Computed values

With r²SCAN, we obtain for Ca4TaN4 (P-1, #2) a B/G ratio of 2.39, a longitudinal acoustic velocity of 5.73 km/s, a transverse elastic wave velocity vt of 2.97 km/s, a vm of 3.32 km/s, a ΘD of 388 K and a κ_min of 1.0 W m-1 K-1. Calculations on Cd3Sc2Ge3O12 (Ia-3d, #230) with r²SCAN shifted to the HSE06 gap yield a direct absorption edge (α = 10 μm⁻¹) of 5.21 eV, a direct optical absorption coefficient α at λ = 589 nm of 0.00 per μm and an ideal solar cell efficiency η (thickness L = 0.5 μm, direct absorption) of 0.0 %. With r²SCAN, we obtain for Nb14InSn (Cmmm, #65) a partial DOS of Nb 4d states at EF per eV and Nb atom of 1.01, a partial DOS of In 5s states at EF per eV and In atom of 0.040, a partial DOS of In 5p states at EF per eV and In atom of 0.27, a partial DOS of Sn 5s states at EF per eV and Sn atom of 0.037 and a partial DOS of Sn 5p states at EF per eV and Sn atom of 0.21. Calculations on Ga2TiF6 (C2/m, #12) with r²SCAN+U+rVV10 yield an average partial charge on gallium by Bader partitioning of 0.91 e, an average partial charge on titanium by Bader partitioning of 2.57 e and an average partial charge on fluorine by Bader partitioning of -0.73 e.